Simulation summary

We ran rev-vdW-DF2 on subsurface H (interstitial) at stepped Rh(211) (7 H adatoms per cell (9.9 nm⁻²), the most weakly bound one moved to its preferred subsurface site no deeper than 2.15 Å while the rest remain adsorbed) and found that its lowest of the three H normal-mode frequencies in a rigid host is 658 cm⁻¹, its middle of the three vibrational frequencies of H (host atoms fixed) is 706 cm⁻¹ and its H vibrational frequency (highest of three modes, frozen lattice) is 749 cm⁻¹.